Simulation summary

formula; symmetry; system; theory; remark; result
adsorbed SiBr₃I on the silicon-terminated (210) surface of HfSi (indexed with b < c < a); -; -; detailed balance with unit sticking on rev-vdW-DF2; "this method missed its lab check on binding energies; an adsorbate has partly split; a pose with a barely broken bond is lower; some starts fell apart, so it may be short-lived"; "log10(k_des/s⁻¹) at 200 °C -10.0; log10(k_des/s⁻¹) at 300 °C -5.5; log10(k_des/s⁻¹) at 400 °C -2.4"
4H-SiC; P63mc; interstitial C next to interstitial H, net spin 0 μB at charge +1 and 1 μB at charge 0; r2SCAN meta-GGA; "from an extrapolated curve; such barriers missed their lab check, and real ones can be far lower"; classical electron trapping barrier from configuration-coordinate potential energy curves, defect charge +1 before capture 0.92 eV
monoclinic Ga₂O₃; -; Fe-on-Ga substitution next to a C-on-O substitution (FeGa–CO), charge +3, spin 2, on the Ga site with 6 O at a mean 2.00 Å and the O site with 3 Ga at a mean 1.87 Å, about Cs symmetry, nucleus: O with 3 Ga at 1.93 to 2.03 Å and 1 Fe at 1.97 Å, 1.97 Å from the atom with the most spin, mean of 2 alike; DD-PBE0 on HSE06 geometries; -; "¹⁷O isotropic hyperfine coupling constant -8.17 MHz; anisotropic ¹⁷O hyperfine coupling constant b (A∥ = a + 2b) -1.55 MHz; atomic spin population (Voronoi partitioning) 0.070 electrons"
the gas-phase ligand exchange Ni(CH2CHCH2)Cp + Al(C2H5)3 → Ni(C2H5)Cp + Al(CH2CHCH2)(C2H5)2; -; -; PBE0-D3(BJ)//ωB97X-D3(BJ); "not checked against measurements; spin-contaminated"; relative enthalpy ΔH of the singlet TS in step 2 of 2 at 298 K (separated reactants as zero) 73.8 kJ mol⁻¹
hexagonal La₂O₃; P-3m1; Ge-on-La substitution next to a F-on-O substitution (GeLa–FO), charge +2, on the O site with 6 La at 2.73 Å, atom: F with 5 La at 2.54 to 2.88 Å and 6 O at 2.94 to 3.22 Å, part of the defect; r2SCAN meta-GGA; -; ground-state partial charge on fluorine from Bader analysis -0.85 e
near-interface V_O at Si(001)/SiO₂, interface model 3; -; distance to interface 1 = 4.2 Å, in a-SiO₂, Si coordination number 2; TASK; "one site in one model; one charge is only metastable; the same calculation in HSE06 missed its lab check"; "thermodynamic charge-state transition energy (+2/+1) from the top of the silicon valence band -1.06 eV; thermodynamic charge-state transition energy (+2/0) from the top of the silicon valence band -2.03 eV; thermodynamic charge-state transition energy (+1/0) from the top of the silicon valence band -3.01 eV"
bixbyite In₂O₃; -; Se-on-O substitution (SeO), net charge +4, off-centre Se in the optimised geometry, akin to an interstitial with an adjacent vacancy; GGA-PBEsol; -; "Se–O distance for the 2 nearest O atoms among the neighbors of Se and of its initial site 1.79 Å; Se–O stretching force constant for the 2 nearest O atoms among the neighbors of Se and of its initial site 17.4 eV/Å²; shortest Se–In distance among the neighbors of Se and of its initial site 2.64 Å; Se–In bond-stretching force constant (closest In atom among the neighbours of Se and of its original site) 6.0 eV/Å²; interatomic distance from Se to its 2nd nearest In among the neighbours of Se and of its original site 3.03 Å; longitudinal force constant between Se and the 2nd nearest of the In atoms neighboring it or its starting site 1.8 eV/Å²"
Sr- and Ta-codoped o-HfO₂ (Pca2₁), Sr at 3.12% and Ta at 6.25% of the cation sublattice; -; fully relaxed, single Hf₂₉Ta₂SrO₆₄ SQS; r²SCAN+rVV10; not checked against measurements; "a lattice parameter 5.240 Å; lattice parameter b 5.026 Å; cell parameter c 5.055 Å"
the reaction MoO2F2* → MoO2F* + F* on Mo(110) precovered with 3.6 C2H5 per nm²; -; 1.12 nm² cell; harmonic transition-state theory on optB88-vdW//rev-vdW-DF2; "the same calculation in rev-vdW-DF2 missed its lab check on clean surfaces' barriers; may be too fast, as any rise to the separated fragments isn't counted"; "log10 of the forward rate constant in s⁻¹ at 200 °C 7.9; log10 of the forward rate constant in s⁻¹ at 300 °C 8.8; log10 of the forward rate constant in s⁻¹ at 400 °C 9.5; log10 of the unblocked reaction probability per gas-surface encounter at 300 °C (no blocking by the layer) 0.0"
ordered Hf₀.₅Zr₀.₅O₂; Pc; H interstitial defect next to a F-on-O substitution (Hᵢ–F_O), O site, 1 Hf + 2 Zr neighbours at a mean 2.11 Å, net moment 0 μB at charge +2 and 1 μB at charge +1; HISS + one-dimensional multiphonon theory with HSE06 coupling; "one charge is never the lowest (negative U); the pair isn't bound at some charges; from an extrapolated curve; near or past the s-wave limit, so it only shows fast capture; such values missed their lab check badly, and real capture can be far faster"; direct NMP electron capture cross section, 300 K, charge state +2 4.5e-13 cm²
amorphous In-Zn oxide (In:Zn = 1:2); -; "O atom (bonded to 1 In and 3 Zn; 3.04 Å from the defect) at an O vacancy (charge 0; the missing O was bonded to 2 In and 2 Zn; nearest metals In at 1.8 Å, Zn at 1.8 Å, Zn at 2.5 Å, In at 2.7 Å and Zn at 3.1 Å)"; HSE06 on r²SCAN geometries; "such values missed their lab check; a learned potential made the glass"; ¹⁷O quadrupole coupling constant (C_Q) 2.02 MHz
Zn(C₂H₅)₂ + NH₂ → Zn(C₂H₄)(C₂H₅) + NH₃ (abstraction, gas phase); -; -; ωB97M-V//ωB97X-D3(BJ); this method missed its lab check on activation energies; enthalpy of the doublet transition state relative to the separated reactants at 298 K -24.3 kJ mol⁻¹
Be-doped Si₃Ge (P-4m2, 2.08% of Si sites substituted, 7.5×10²⁰ cm⁻³); -; ordered alloy host, neutral dopants in a periodic supercell, site with 2 Si and 2 Ge neighbors, lattice fixed at undoped r2SCAN values, C2v site, without spin-orbit coupling; HSE06 on r²SCAN geometries; "not checked against measurements; another form is close in energy, and other methods may prefer it"; "energy of the conduction-band valley at fractional position 0.33 along the Γ→Z line relative to the conduction-band minimum, undoped host 0.179 eV; variation with doping of Ec − E_CBM for the valley at 0.33 of the way from Γ to Z 0.002 eV"
Al; Fm-3m; Cu-S pair (Cu on Al's site and S off-centre on a vacant Al site), 108-site supercell, 2.34 Å apart, on lattice sites 2.82 Å apart, sharing no host neighbours, S beside 4 Al; RPBE on rescaled r²SCAN geometries; "the same calculation in r2SCAN missed its lab check on indium's pairs in Cu and Ag; may include binding to the vacancy beside S; may not be converged with the k-mesh"; binding energy of the complex (positive if association is favoured) 0.052 eV
(10-10) facet of LaCl₃; -; reaction La* + 3 Cl* + 2 NMe3(g) → La vacancy + LaCl3(NMe3)2(g) at a top La atom (originally bonded to 8 Cl), 1.96 nm^2 surface supercell; RPBE//r²SCAN+rVV10; not checked against measurements; energy change of the overall reaction per etched atom 0.59 eV
Ta(110) (clean surface); -; N atom (bonded to 2 H and C, and to Ta of the surface) of intact adsorbed aniline, surface coverage 0.81 nm⁻²; PBEsol ΔSCF on r²SCAN+rVV10 geometries; its lab check passed, but had no case like this; EB(N 1s) (EF = 0, calibrated to one experimental line) 400.78 eV
corundum (Al₂O₃); -; O self-interstitial next to a Ge-on-Al substitution (Oᵢ–Ge_Al), charge 0, spin 1/2, about C1 symmetry, nucleus: O with 3 Al at 1.83 to 2.03 Å and 1 Ge at 1.88 Å, 3.89 Å from the atom with the most spin; HSE06 hybrid DFT; this charge is never the stable one; "¹⁷O isotropic hyperfine coupling constant -22.6 MHz; anisotropic ¹⁷O hyperfine coupling constant b (A∥ = a + 2b) -5.98 MHz; atomic spin population (Voronoi partitioning) 0.031 electrons; site-projected net spin of s character (PAW sphere) 0.003 electrons; site-projected net spin of p character (PAW sphere) 0.026 electrons"
trigonal Pt₂Al₃ intermetallic; P-3m1; isolated [10-10] nanowire with a diameter of 1.03 nm, made, Al₂₂Pt₁₆ per period, 38 atoms in total; r2SCAN meta-GGA; -; g(EF), electronic density of states per atom at the Fermi level 0.270 states/(eV atom)
gaseous SiF3(OPh); -; name: trifluoro(phenoxy)silane; binary-encounter-Bethe (BEB) theory on Hartree-Fock orbitals with an ωB97M-V threshold; this method missed its lab check; peak electron-impact total ionization cross section (TICS) 17.2 Å²
SiH₂I on Si-terminated C54 TiSi₂(111) with a preadsorbed iodine density of 5.9 × 10¹⁴ atoms/cm²; -; cell cross-section 1.36 nm^2; rev-vdW-DF2; the layer has a lower arrangement that the search missed; "q_Bader(ads) 0.01 e; change in surface work function after adsorption 0.05 eV; top harmonic vibrational frequency of the adsorbed species 2157 cm-1"
clean AlAs(110); -; neutral Te atom on As's site, 1.36 nm² cell; RPBE//r²SCAN+rVV10; r2SCAN+rVV10 missed its lab check; "total-energy difference E_surface layer − E_6th layer -0.95 eV; total-energy difference E_2nd layer − E_6th layer -0.38 eV; ΔE_seg(L6→L3), negative for favourable segregation -0.42 eV; E_seg, 6th → 4th layer (negative if favorable) -0.25 eV"
cubic ruthenium silicide (RuSi); Pm-3m; vanadium diffusion via vacancies, occupying the Si lattice site, associated with a missing Si atom; RPBE on r²SCAN geometries; "not checked against measurements; a moment differs between the k-meshes; activation energies built on it missed their lab check"; activation energy for migration in three dimensions 3.56 eV
Si; -; Cr interstitial defect next to substitutional Zn (Crᵢ–Zn_Si), charge 0, spin 2, about Cs symmetry, nucleus: Si with 4 Si at 2.33 to 2.36 Å, 4.86 Å from the atom with the most spin, mean of 2 alike; HSE06 hybrid DFT; the isotropic part lacks core polarization; "smallest-magnitude principal value of the ²⁹Si hyperfine tensor -5.68 MHz; ²⁹Si A-tensor principal component of second-largest magnitude -5.77 MHz; largest-magnitude principal component of A(²⁹Si) -6.29 MHz"
gallium zinc oxide (amorphous, 5 Ga per 1 Zn); -; "Ga atom (bonded to 5 O; to 4 O without the defect; 2.56 Å from the defect) at interstitial H (charge +1; as a hydroxyl; nearest metals Ga at 2.5 Å, Ga at 2.6 Å, Ga at 2.6 Å, Ga at 2.7 Å and Ga at 3.3 Å)"; r2SCAN meta-GGA; "such values missed their lab check; a learned potential made the glass; includes a lasting rearrangement of the glass"; "⁷¹Ga NMR quadrupolar coupling parameter C_Q -13.2 MHz; EFG tensor asymmetry 0.53"
clean Si0.75Ge0.25(001)-2×1; -; band of the antisymmetric deformation of GeH3 bonded to Si (2 modes per cell) at the reacting site after the step GeH4(g) → GeH3* + H* (at the two atoms of one dimer (bare Si and bare Si)), 2.4 nm² cell; rev-vdW-DF2; "not checked against measurements; the product may have lower forms"; out-of-plane IR intensity per cell 2.6 km/mol
bond-breaking step CH₃CH₂OH* → CH₃CHOH* + H* on fluorine-precovered rhodium (111), 9.9 F nm⁻²; -; cell cross-section 1.01 nm^2; optB88-vdW//rev-vdW-DF2; "the same calculation in rev-vdW-DF2 missed its lab check on clean surfaces' barriers; includes a transfer of charge that depends on the cell, and is probably overstated"; reverse barrier referenced to the products adsorbed separately 1.27 eV
inward diffusion of C at the Ru(10-11) surface; -; 1.5 C atoms/nm², from its most stable site up to 2.15 Å deep to that 2.15 to 4.3 Å deep; r²SCAN+rVV10 on rescaled rev-vdW-DF2 geometries; "not checked against measurements; not the effective barrier, as the route passes a lower minimum that would trap the atom"; energy of the saddle point relative to the starting site, without zero-point energy 2.12 eV
La₂Si₂O₇ (amorphous); -; one Ar atom, at one cell's bottleneck, in a ring of 2 La, 4 Si and 6 O atoms, centred 1.58 Å from the nearest atom of the undisturbed glass, closest contact Ar to Si 2.64 Å; r²SCAN on r²SCAN+rVV10 geometries; "not checked against measurements; a learned potential made the glass; bonds of the glass change; one of the path's saddles is unconfirmed, so the barrier may be too low"; "activation energy for permeation, from the gas phase to the top of the easiest path through the glass 3.43 eV; migration barrier from the lowest-energy site to the highest saddle point on the most favorable path through the glass 3.00 eV"
gas-phase dissociative ionization e⁻ + LaCp2(SiH3) → LaCp(SiH3)⁺ (rearranged) + Cp + 2 e⁻; -; -; B2GP-PLYP-D3(BJ)//ωB97X-D3(BJ); not checked against measurements; minimum energy thermochemically required for the reaction at 0 K 9.50 eV
Ir(111) (clean surface); -; "O atom (in C3NiO3; bonded to C; O-C 1.16 Å; one of 2 alike) of the adsorbed product of the step Ni(CO)4 → Ni(CO)3* + CO*, surface coverage 0.98 nm⁻²"; r²SCAN on r²SCAN+rVV10 geometries; the product may have lower forms; "initial-state Bader charge of O (no core hole) -1.11 e; Bader charge on core-ionised O, counting the hole's positive charge -0.72 e; ΔN_Bader of the adsorbate (core-hole state minus ground state, overestimates charge transfer) 0.92"
indium gallium oxide (amorphous, 3 In per 1 Ga); -; "Ga atom (bonded to 4 O; 3.42 Å from the defect) at an O vacancy holding two H (charge +2; as one H on metal and a hydroxyl; the missing O was bonded to 2 In and 2 Ga; nearest metals Ga at 1.8 Å, In at 2.4 Å, Ga at 2.4 Å, In at 2.4 Å and Ga at 3.4 Å)"; r2SCAN meta-GGA; "not checked against measurements; a learned potential made the glass; without the cell's charged background, about 0.2 eV higher per unit of positive charge; with the core hole its sign may differ"; "initial-state Ga 1s core-level binding energy shift relative to the Ga average in the defect-free film 0.22 eV; defect-induced initial-state shift in the Ga 1s binding energy of the same atom -0.05 eV"
monoclinic P21/c Hf₀.₂₅Zr₀.₇₅O₂ with 12.5% cation-site Sc doping and 3.12% of O sites vacant for charge compensation; -; fully relaxed, single Zr₂₁Hf₇Sc₄O₆₂ SQS; GGA-PBEsol; not checked against measurements; tr(ε∞)/3 5.09